DFT results

[AM05] Ta4Nb4NiPd3 intermetallic (space group I4mm, #107): DOS within ~0.4 eV of EF = 0.774 states/eV per atom
[r2SCAN] dysprosium platinum bismuth antimonide Dy4Pt4BiSb3 (space group P-43m, #215) (remark: doubtful): DOS within ~0.4 eV of EF = 1.276 states/eV per atom